Calculated properties

GGA-PBEsol gives BaMgIn3Ga intermetallic in P3m1, trigonal a formation energy per atom of -0.3 eV/atom.
r²SCAN predicts that a Vac_O⁰ center (site 1 of 4) in SnCdGe2O7 in Imma, orthorhombic (44 atoms per supercell, pure elements as reference) has a formation energy of 3.8 eV.
HSEsol gives the (1 1 0) facet of CuInSn2 intermetallic in P4/mmm, tetragonal (film 9.1 angstroms in thickness) a work function Φ of 4.1 eV.
r²SCAN gives a Ti_Al⁰ center in Ti2Al intermetallic in P63/mmc, hexagonal (36 atoms per supercell) a density of electronic states g(E) within roughly 0.4 eV on either side of the Fermi level of 0.987 states/eV per atom.
GGA-PBEsol gives the (010) surface of TaNbAu2 in Cmm2 (4.2 Å film) a surface energy σ of 1.9 J/m².
BEEF-vdW gives the (10-11) facet of scandium chromium germanide (ScCr6Ge6) in P6/mmm, hexagonal (film 7.6 angstroms in thickness) (remark: doubtful: the cells may be in different spin or electronic states, so their differences needn't come from the stated change) a work function Φ of 4.7 eV.
GGA-PBEsol gives Cl substituting for S in CdIn2S2Se2 in C2 (1 in 10) a substitution energy of 0.4 eV.
MS-PBEl predicts that the (10-10) facet of MgPtSn intermetallic in P-62m, hexagonal (film 4.3 angstroms in thickness) (remark: doubtful) has a density of electronic states g(E) within roughly 0.2 eV on either side of the Fermi level of 0.352 states/eV per atom.
PET-OMat-S (machine-learned potential) gives a Zr_Y center (14-fold site) in Y6NiIn2 intermetallic in P-62m, hexagonal (1 of 18 replaced) a substitution energy of 0.3 eV.
HSE predicts that a Vac_Al⁰ center in zirconium aluminum carbide (Zr5AlC2) in P-6m2, hexagonal (32 atoms per supercell, pure elements as reference) (remark: doubtful: it includes the strain energy of another functional's geometry) has a formation energy of 2.8 eV.
optB88-vdW gives the (100) surface of Ga4AlAs5 in Imm2 (8.1 Å film) an EA of 3.9 eV.
r²SCAN predicts that the (1 0 0) FrAsSe3 surface in P21, monoclinic (film 19.8 angstroms in thickness) has a calculated E_gap of 1.0 eV.
optB88-vdW predicts that ordered Cd0.2Zn0.8Se0.4Te0.6 in Cm, monoclinic has an average electron effective mass of 0.07 mₑ.
r²SCAN predicts that the (0 1 0) facet of CaMg2Rh intermetallic in Pnma, orthorhombic (film 11.7 angstroms in thickness) has a work function Φ of 3.3 eV.
GGA-PBEsol gives the (11-20) ordered LaAgSi0.5Sn0.5 surface in P3m1, trigonal (film 9.3 angstroms in thickness) an average nearest-neighbour interatomic distance of 2.787 Å, a film thickness t from the outermost nuclear positions of 7.494 Å and a minimum atomic pair distance r_min of 2.618 Å.
HSE gives the (0 0 1) Ag4SiO4 surface in P42/n, tetragonal (film 9.3 angstroms in thickness) a calculated E_gap of 1.5 eV.
r²SCAN gives a Br_Se center (6-fold site) in cesium copper zirconium selenide (CsCuZrSe3) in Cmcm, orthorhombic (1 of 18 replaced) an a-axis length of 3.940 Å, a length of lattice vector b of 16.11 Å, a lattice constant c of 10.28 Å, an average distance from the impurity site to its closest neighbour of 2.637 Å and a relative change in volume per atom of 0.468 %.
r2SCAN+D3(BJ) predicts that a Vac_Br⁰ center in a sheet of copper tin bromide (Cu2SnBr6) (36 atoms per supercell, pure elements as reference) (remark: doubtful: it includes the strain energy of another functional's geometry) has a formation energy of 1.8 eV.
MACE-MPA-0 (machine-learned potential) gives Au2Pd16Mg9Ca9Si18 in Cm, monoclinic (near pair) a pairwise interaction energy ΔE_int (positive = repulsive) of -0.017 eV.
rev-vdW-DF2 predicts that a two-dimensional structure of tin oxide (Sn3O4) in P21/c, monoclinic (N = 2 layers) has a harmonic average of the effective mass of holes over crystal directions of 0.860 mₑ.
HSEsol predicts that ScPt5As in P4/mmm (remark: doubtful: the average over energy may be far from the value at the Fermi level itself, and can even change the other way) has a density of electronic states g(E) within roughly 0.4 eV on either side of the Fermi level of 0.178 states/eV per atom.
HSE predicts that ordered Hg0.5Zn0.5S0.75Se0.25 in Cm, monoclinic has a calculated width of the largest electronic gap close to E_F of 1.376 eV and a calculated energy gap between occupied and unoccupied states of 1.376 eV.
r²SCAN gives the (1 0 0) facet of RhPt8Pd2 intermetallic in C2/m, monoclinic (film 20.3 angstroms in thickness) a surface energy σ of 1.9 J/m².
HSE gives the (0 0 1) facet of FeCoNi intermetallic in Pnma, orthorhombic (film 7.4 angstroms in thickness) a magnetic moment of 2.0 μ_B/atom.